First-principles data

Task: estimate the HSE06 ΔSCF on r2SCAN geometries result for the metal atom (of those within 4 Å) whose 1s level changes most at interstitial H (charge +1) in amorphous InGaZnO4 (remark: not checked against measurements; a learned potential made the glass; without the cell's charged background, about 0.2 eV higher per unit of positive charge; some sites include a lasting rearrangement of the glass).
Answer: ΔEB(In 3d) relative to the In average in the defect-free film (minimum of 11 In sites) -0.24 eV, In 3d core-level binding energy shift relative to the In average in the defect-free film (maximum over 11 sites where the atom is In) 0.68 eV, ΔEB(In 3d) relative to the In average in the defect-free film (mean of the 7 sites coordinated to 5 O) 0.32 eV and ΔEB(In 3d) relative to the In average in the defect-free film (mean of the 4 sites coordinated to 6 O) 0.02 eV